DFT results

Co<sub>4</sub>HfZrSi<sub>4</sub> in Cmmm, no. 65 | PET-OMat-S (machine-learned potential) | shear modulus (Hill average) 98.71 GPa | Young's modulus (Hill average) 250.3 GPa
Na<sub>2</sub>MnV<sub>3</sub>O<sub>8</sub> in R3, no. 146 | SevenNet-0 (machine-learned potential) (remark: not the ground state) | shear modulus (Hill average) 30.53 GPa | Young's modulus (Hill average) 82.72 GPa | Poisson's ratio (Hill average) 0.355 | longitudinal speed of sound in a polycrystal 5.980 km/s | transverse speed of sound in a polycrystal 2.838 km/s | elastic Debye temperature 415.9 K